First-principles data

| compound | space group | case | theory | remark | result |
|---|---|---|---|---|---|
| interstitial H in a stack of orthorhombic Hf0.5Zr0.5O2 between TiN(111) electrodes with 5.6 more O per nm² | - | N = 6.3×10¹³ cm⁻², inside the electrode at 2.6 Å from interface 1 | LAK | one site in one model | atoms-in-molecules (AIM) net charge on the hydrogen atom -0.45 e |
| amorphous In-Ga-Zn oxide (In:Ga:Zn = 1:1:2) | - | O atom (bonded to 2 In and 1 Ga; 3.32 Å from the defect) at interstitial H (charge +1; as a hydroxyl; nearest metals Zn at 2.3 Å, Ga at 2.4 Å, Ga at 2.7 Å, Zn at 2.9 Å and Zn at 3.1 Å) | r2SCAN meta-GGA | not checked against measurements; a learned potential made the glass; includes a lasting rearrangement of the glass; without the cell's charged background, about 0.2 eV higher per unit of positive charge; with the core hole its sign may differ | ΔEB(O 1s, initial state) with respect to the pristine-film O average 0.11 eV; initial-state oxygen 1s core-electron binding energy minus that of the same atom without the defect 0.00 eV |
| amorphous In-Ga-Zn-O (In:Ga:Zn = 5:1:6) | - | O atom (bonded to 3 In and 1 Zn; 2.95 Å from the defect) at an O vacancy (charge 0; the missing O was bonded to 1 In and 3 Zn; nearest metals In at 1.5 Å, Zn at 1.8 Å, Zn at 1.9 Å, Zn at 2.6 Å and Zn at 3.0 Å) | r2SCAN meta-GGA | such values missed their lab check; a learned potential made the glass | ¹⁷O quadrupolar coupling constant C_Q 2.92 MHz; quadrupole asymmetry parameter η 0.68 |
| a-GaZnO (Ga:Zn = 5:1) | - | O atom (bonded to 2 Ga; 3.99 Å from the defect) at an O vacancy holding one H (charge -1; as H on metal; the missing O was bonded to 2 Ga and 2 Zn; nearest metals Ga at 1.4 Å, Ga at 1.7 Å, Ga at 2.1 Å, Ga at 3.0 Å and Ga at 3.6 Å) | r2SCAN meta-GGA | not checked against measurements; a learned potential made the glass; metals trap two of the electrons, and in HSE06 such forms are almost never as stable as charge +1; without the cell's charged background, about 0.2 eV higher per unit of positive charge; with the core hole its sign may differ | ΔEB(O 1s, initial state) with respect to the pristine-film O average -0.90 eV; initial-state oxygen 1s core-electron binding energy minus that of the same atom without the defect 0.17 eV |
| amorphous In-Ga-Zn-O (In:Ga:Zn = 2:1:1) | - | O atom (bonded to 2 In and 2 Ga; to 2 In and 1 Ga without the defect; 2.19 Å from the defect) at an O vacancy holding two H (charge +2; as one H on metal and a hydroxyl; the missing O was bonded to 2 Ga and 1 Zn; nearest metals Ga at 1.8 Å, Ga at 1.9 Å, Zn at 2.1 Å, Ga at 2.5 Å and Ga at 3.7 Å) | HSE06 on r2SCAN geometries | such values missed their lab check; a learned potential made the glass | ¹⁷O quadrupolar coupling constant C_Q 2.94 MHz |
| rutile TiO2 | - | titanium vacancy, charge -1, spin 1/2, about C1 symmetry, nucleus: O with 1 O at 1.30 Å and 1 Ti at 2.24 Å, part of the defect and with the most spin | HSE06 hybrid DFT | this charge is never the stable one; the state is in doubt | ¹⁷O HFC principal value Aii (lowest in magnitude) 42.9 MHz; ¹⁷O A-tensor eigenvalue of intermediate magnitude 48.1 MHz; principal component of A(¹⁷O) with the largest absolute value -243 MHz; core contribution to the ¹⁷O Fermi contact term 80.4 MHz |
| P substituting for N at the 180° domain wall on (11-20) in wurtzite AlN | - | one defect of charge 0 per 107 Å² of armchair inversion boundary | r2SCAN+rVV10 | not checked against measurements | trapping energy of the defect at the domain wall, positive if attractive 0.029 eV; absolute energy difference between the two domains 0.000 eV |
| gaseous CoOF2 | - | name: difluorooxocobalt | ωB97M-V//ωB97X-D3(BJ) | - | multiplicity of the electronic ground state 4 |
| (010) 180° domain wall in orthorhombic Pca21 Hf0.5Zr0.5O2 | - | with the tetragonal pattern kept and the polar layers in register, cations ordered in planes that alternate along c, at +2% biaxial strain across the polar axis | HSE06 on r2SCAN+rVV10 geometries | not checked against measurements | theoretical E_gap (of a single domain, on the supercell's k-mesh) 5.6 eV; theoretical E_gap (with the walls, on the supercell's k-mesh) 5.6 eV; valence-band offset relative to a single domain 0.04 eV; CBO relative to a single domain 0.02 eV |
| amorphous Al2O3 on an amorphous InGaZn4O7 substrate | - | O atom (bonded to 3 Al at 1.79 to 1.87 Å; 2.1 Å from the defect's centre; 2.0 Å into the amorphous Al2O3 from the interface) at an O vacancy with added 2 H (charge +2; 1.2 Å into the amorphous Al2O3 from the interface) in a stack | r2SCAN ΔSCF on HSE06 geometries | atoms' shifts narrowly missed their lab check; one small model of the interface; includes a wider rearrangement of the stack | ΔBE (O 1s, same atom, with defect minus without) 1.47 eV |
| 4H-SiC | - | complex formed by the carbon vacancy and the silicon vacancy, 4H polytype, charge -1, spin 1/2, on the quasi-cubic site of C and the quasi-cubic site of Si, about Cs symmetry, nucleus: Si with 4 C at 1.84 to 1.90 Å, 1.84 Å from the atom with the most spin | r2SCAN on HSE06 geometries | the isotropic part lacks core polarization | ²⁹Si isotropic hyperfine coupling constant 27.9 MHz; A_dip(²⁹Si) (A∥ = A_iso + 2A_dip) 0.81 MHz |
| Si2H6 adsorbed on hydroxylated bixbyite Y2O3(111), with 3.1 bridging OH per nm² | - | coverage 0.52 per nm², intact | r2SCAN+rVV10 | - | vacuum energy level shift on adsorption 0.49 eV |
| abstraction reaction IrH(CO)4 + H → Ir(CO)4 + H2 in the gas phase | - | - | ωB97X-D3(BJ) | - | S(products) − S(reactants) at 298 K and 1 bar 15.4 J/(mol K); zero-point energy correction to the reaction enthalpy 3.7 kJ mol⁻¹ |
| amorphous Al2O3 surface bearing 7.2 OH groups per nm² | - | reaction O-H* + Mo(NtBu)2(NMe2)2 → O-Mo(NtBu)2(NMe2)* + HNMe2 (Mo(NtBu)2(NMe2)2 = bis(tert-butylimido)bis(dimethylamido)molybdenum) at a full inhibitor layer of acetylacetone (enol) (bound by Hacac + OH* → C5H7O2* + H2O; 3.6 per nm²), surface cell area 1.11 nm² | optB88-vdW//r2SCAN+rVV10 | not checked against measurements; a surface atom is drawn up, over an unknown barrier; one patch of a glass that a learned potential made; the slab has a lower form | ΔE_rxn (separated reactants → adsorbed products) -0.34 eV; overall energy change of reaction from isolated reactants to isolated products -0.57 eV |
| MgAl2O4 spinel | Fd-3m | B on O's site | r2SCAN meta-GGA | this charge state isn't settled | boron Bader net charge at a total defect charge of +5 2.41 e; boron Bader net charge at a total defect charge of +3 0.82 e; boron Bader net charge at a total defect charge of +2 0.09 e; boron Bader net charge at a total defect charge of 0 -1.59 e; boron Bader net charge at a total defect charge of -1 -2.24 e; boron Bader net charge at a total defect charge of -2 -2.87 e |
| one Ir atom on free-standing monolayer 1H-WSe2 with two neighbouring empty Se columns | - | where it lands | r2SCAN+rVV10 | this method missed its lab check | d⊥ from the sheet mid-plane 1.14 Å |
| clean Ru(0001) surface | - | Ru atom (bonded to 8 C, and to 3 Ru of the surface) of intact adsorbed (benzene)(1,3-cyclohexadiene)ruthenium, adsorbate coverage of 0.99 per nm² | r2SCAN ΔSCF on r2SCAN+rVV10 geometries | its lab check passed, but had no case like this; partly dissociated, with a bond stretched by over 18%; at best metastable, as a reacted form is lower; less sure for a transition metal in a compound | Ru 3d5/2 core-level binding energy (CLBE, Fermi-level reference, aligned to one measured peak) 280.04 eV; Ru 3d5/2 relative binding energy (substrate line set to zero) 0.04 eV; initial-state contribution to the Ru 3d5/2 core-level shift relative to the substrate peak -0.29 eV; final-state contribution to the Ru 3d5/2 core-level shift relative to the substrate peak 0.33 eV |
| surface decomposition of CHCHCHCCH* to CHCCHCHC* + H* on the Si termination of NbSi2(10-12) | - | - | optB88-vdW//rev-vdW-DF2 | the same calculation in rev-vdW-DF2 missed its lab check | activation barrier relative to the adsorbed reactant 0.98 eV |
| clean Rh(111) surface | - | O atom (in CHO2; bonded to H and C) of reacted HCOOH (split into CHO2 (on Rh) and H (on Rh)), adsorbate coverage of 1.01 per nm² | r2SCAN on r2SCAN+rVV10 geometries | other products may be lower | Bader effective charge of oxygen in the ground state -1.21 e; atoms-in-molecules (AIM) charge on O with the core vacancy present and its charge counted -0.86 e; Bader electron gain ΔN of the adsorbate in response to core ionization (overestimates the transferred charge) 0.67 |
| initially clean α-MoO3(010) surface after adsorption of 5.4 HF molecules per nm² | - | 1.29 nm² supercell | r2SCAN+rVV10 | a rebuilt layer, which a real surface needn't reach; the slab may be too thin | initial mean Bader charge on lifted surface O with 2 bonds to added H -0.70 e; post-modification mean Bader charge, lifted surface O bonded to 2 added H -1.20 e |
| the reaction Al(CH3CH(CH2)CH3)Cl* → AlCl* + CH3CH(CH2)CH3* on Al-terminated θ-CuAl2(001) | - | - | rev-vdW-DF2 | - | length of the breaking Al-C bond in the transition state 2.90 Å; ν‡ (magnitude of the imaginary frequency, fixed slab) 83 cm⁻¹; zero-point energy contribution to the forward activation barrier -0.02 eV |
| CH3OH_ad → CH3O_ad + H_ad on PtSi (011) (Si-terminated, axes b < a < c) | - | - | r2SCAN+rVV10//rev-vdW-DF2 | not checked against measurements | energy change of the surface reaction, each species adsorbed on its own -1.65 eV |
| gaseous AlCl2(NCO) | - | name: dichloro(isocyanato)aluminium | ωB97X-D3(BJ) | - | vibrational zero-point energy 0.469 eV; lowest vibrational frequency in the harmonic approximation 14 cm⁻¹; highest harmonic frequency 2393 cm⁻¹ |
| N-doped 3C-SiC (F-43m, 7.6×10²⁰ cm⁻³, 1.56% of C sites substituted) | - | without spin-orbit coupling, periodic arrangement of neutral dopant atoms, undoped bulk r2SCAN cell dimensions | r2SCAN meta-GGA | the same calculation in HSE06 missed its lab check | Fermi level relative to the valence band maximum 2.120 eV; electron optical effective mass 0.343 m_0; unscreened plasma energy ħω_p 1.74 eV |
| bare TiN(100) | - | reaction Ru(tmm)(CO)3 → Ru(tmm)(CO)2* + CO* (Ru(tmm)(CO)3 = tricarbonyl(trimethylenemethane)ruthenium) at a full inhibitor layer of N,N-dimethylaniline (bound by PhNMe2 → C8H10N* + ½ H2; 2.2 per nm²), less one molecule per cell,, 1.78 nm² cell | r2SCAN+rVV10 | not checked against measurements; its electronic state is in doubt | energy of the transition state with respect to the separated reactants -0.71 eV; activation barrier relative to the adsorbed state 0.34 eV; change in transition-state energy on inhibition, inhibited minus uninhibited, most favourable site on each surface 0.06 eV; ΔE_rxn (separated reactants → adsorbed products) -1.05 eV |
| reaction 13 Al(C2H5)3(g) + 3 TiF4(g) → Ti3Al(s) + 12 Al(C2H5)2F(g) + 15/2 C2H4(g) + 15/2 C2H6(g) | - | - | r2SCAN+rVV10//rev-vdW-DF2 | this method missed its lab check, putting depositions too far uphill | reaction energy (electronic) 0.63 eV; reaction free energy at 200 °C with each gas at 1 bar -6.83 eV; reaction free energy at 300 °C with each gas at 1 bar -8.33 eV; reaction free energy at 400 °C with each gas at 1 bar -9.78 eV |
| amorphous Si3N4 with surface densities of 4.3 NH2 and 4.3 NH per nm² | - | reaction Mo(CO)6 → Mo(CO)5* + CO at a full inhibitor layer of butyltrihydroxysilane (bound by Si(nBu)(OH)3 + NH2* → SiC4H11O3* + NH3; 3.4 per nm²), 1.16 nm² periodic slab, gas held at 10 Pa | transition-state theory on HSE06-D3(BJ)//r2SCAN+rVV10 | not checked against measurements; from a constrained structure, not a true saddle; its edge-sharing tetrahedra may be unusually reactive; one patch of a glass that a learned potential made; the final products' energy is unknown; the slab has a lower form; with estimated vibrations | log₁₀ of the net reaction rate per surface site (s⁻¹) at 150 °C, side reactions ignored -48.1; log₁₀ of the net reaction rate per surface site (s⁻¹) at 250 °C, side reactions ignored -39.0; log₁₀ of the net reaction rate per surface site (s⁻¹) at 350 °C, side reactions ignored -32.7 |
| the gas-phase reaction Ti(NHMe)(NMe2)3 → TiH(NMe2)3 + HN=CH2 | - | - | ωB97M-V//PBE0-D3(BJ) | not checked against measurements | heat of reaction at 298 K (ΔH, negative if exothermic) 191.5 kJ mol⁻¹; ΔGr at 298 K and 1 bar 148 kJ mol⁻¹; ΔGr at 500 K and 1 bar 116 kJ mol⁻¹; ΔGr at 700 K and 1 bar 84 kJ mol⁻¹ |
| gas-phase reaction ZnCl(StBu) → ZnCl(SH) + Me2C=CH2 | - | - | PBE0-D3(BJ) | not checked against measurements | heat of reaction at 298 K (ΔH, negative if exothermic) 76.9 kJ mol⁻¹; reaction entropy at a temperature of 298 K and a pressure of 1 bar 177 J/(mol K) |
| Al3Sc | Pm-3m | substrate-free layer, 0.71 nm thick, parallel to the (111) plane, slab of 3 atomic layers, ordered O adlayer (3.5 atoms/nm²) on the top surface, 300 K, transport along [1-21] | PBEsol on rescaled r2SCAN geometries | not checked against measurements | ballistic conductance normalised to width 3.18 G₀/nm; ballistic conductance per unit cross-sectional area 0.349 ×10¹⁵ S/m²; ballistic conductance per area normalized to the bulk value 0.615; σ/σ_bulk in the constant relaxation time approximation with τ = τ_bulk 0.283; ballistic conductance normalised by that of the bare film for the same transport direction 1.05 |
| amorphous In-Ga-Zn-O (In:Ga:Zn = 1:3:6) | - | Zn atom (bonded to 5 O; 3.73 Å from the defect) at an O vacancy holding two H (charge 0; as two H on metals; the missing O was bonded to 1 In, 1 Ga and 2 Zn; nearest metals Ga at 1.8 Å, Zn at 1.8 Å, Zn at 2.5 Å, In at 2.9 Å and Zn at 3.5 Å) | HSE06 on r2SCAN geometries | such values missed their lab check; a learned potential made the glass; includes a lasting rearrangement of the glass | QCC C_Q for Zn-67 -11.5 MHz |
| a Ge dangling bond (backed by three Ge) near the interface of Al2O3 on Ge(001) | - | 0.6 Å into the Ge from interface 2, the lower (001) face of Ge against Al2O3, total charge +1, reaction: Ge-H + H on an anion → bare Ge + H2 | r2SCAN meta-GGA | one path at one site in one model; a doubtful saddle; no saddle lies above both ends; the reactants have a lower arrangement; a lower spin state wasn't relaxed; only H's modes are counted; not checked against measurements | zero-point vibrational energy (ZPVE) correction to the forward barrier height, with H -0.128 eV; change in forward barrier height due to zero-point energy, deuterated -0.090 eV; zero-point energy correction to the reverse barrier for hydrogen 0.000 eV; zero-point shift of the backward barrier, ²H 0.000 eV; zero-point energy contribution to ΔE of reaction, with hydrogen -0.128 eV; reaction-energy shift from zero-point motion for ²H -0.090 eV |